| Crystal | Case | Method | Remark | Strain-induced energy change ΔE from the zero-stress state [meV per formula unit] | Mean of the two in-plane principal stresses (tension taken as positive) [GPa] |
|---|---|---|---|---|---|
| anatase modification of TiO2 | (101) epilayer with -0.5% biaxial strain, sp. gr. C2/m | LDA | not checked against measurements | 1.5 | -1.5 |